Computed values

Crystal, Symmetry, System, Method, Remark, Reciprocal of the direction-averaged inverse hole effective mass [m₀]
Sn₃Se₂S₄, P1̄, "isolated sheet, 2L", LDA, doubtful, 0.427
WMoS₂Se₂, Cm, "isolated sheet, 1 monolayer", PBE+D3(BJ), -, 0.535